Calculated properties

r2SCAN predicts that Lu:Hf₀.₅Zr₀.₅O₂ in the antipolar Pbca phase, 6.25 cation% Lu, with compensating V_O on 1.56% of O sites (clamped to the polar phase's (111) plane at -2% biaxial strain, in its own lowest orientation, one quasi-random Hf15Zr15Lu2O63 cell) (remark: not checked against measurements) has a film energy relative to the polar orthorhombic phase (Pca2_1) film of -11.9 meV per formula unit.